Cu Σ5(210) GB (form II) + O_i (site 1) by r2SCAN meta-GGA -> excess volume 0.497 Å, specific resistance 0.569 fΩ m²
a Σ13(510) grain boundary in Mo with its tight atom taken out, in a 2-fold cell by r2SCAN meta-GGA -> excess volume 0.337 Å, specific resistance 0.75 fΩ m²
Σ3 (111) twin boundary in molybdenum with oxygen replacing the host atom at the crowded site by r2SCAN meta-GGA -> excess volume 0.464 Å, specific resistance 0.939 fΩ m²
Σ7(123) grain boundary of W with one O atom added in cavity no. 1 by r2SCAN meta-GGA -> excess volume 0.436 Å, specific resistance 1.467 fΩ m²
Σ11(332) boundary of molybdenum with S solute in interstice 1 by r2SCAN meta-GGA -> excess volume 0.684 Å, specific resistance 1.217 fΩ m²
a (11-23) grain boundary in Ru with its tight atom taken out by r2SCAN meta-GGA -> excess volume 0.273 Å, specific resistance 0.792 fΩ m²
Σ9(114) grain boundary in Cu with C in hole 1 and O in hole 2 and O in hole 3 and C for its roomy atom by r2SCAN meta-GGA -> excess volume 1.51 Å, specific resistance 2.177 fΩ m²
Σ19(331) grain boundary in Cu with S at interstitial site 3 by r2SCAN meta-GGA -> excess volume 1.20 Å, specific resistance 1.154 fΩ m²
(10-13) grain boundary in ruthenium with interstitial carbon at both site 1 and site 2 by r2SCAN meta-GGA -> excess volume 0.509 Å, specific resistance 0.766 fΩ m²
2-fold supercell of a Σ5(310) boundary in molybdenum with C occupying interstice 1 and S replacing both the loosely packed host atom and the tightly packed one by r2SCAN meta-GGA -> excess volume 1.30 Å, specific resistance 1.432 fΩ m²
Ru GB (10-12) with interstitial impurities (S at site 1, O at site 3) by r2SCAN meta-GGA -> excess volume 1.21 Å, specific resistance 0.955 fΩ m²
Σ5(310) molybdenum grain boundary with C segregated to interstitial positions 1 and 3 as well as the small-volume substitutional site by r2SCAN meta-GGA -> excess volume 1.27 Å, specific resistance 2.174 fΩ m²
Σ11(332) grain boundary in W with P at interstitial site 2 and N at interstitial site 3 by r2SCAN meta-GGA -> excess volume 0.917 Å, specific resistance 2.035 fΩ m²
a Σ17(410) grain boundary in Cu with C in hole 3 by r2SCAN meta-GGA -> excess volume 0.476 Å, specific resistance 0.521 fΩ m²
Σ13(134) boundary in rhodium decorated with phosphorus at interstitial void 1 by r2SCAN meta-GGA -> excess volume 0.529 Å, specific resistance 0.497 fΩ m²
Ru GB (20-21) with interstitial impurities (O at site 1, C at site 2) by r2SCAN meta-GGA -> excess volume 0.591 Å, specific resistance 0.836 fΩ m²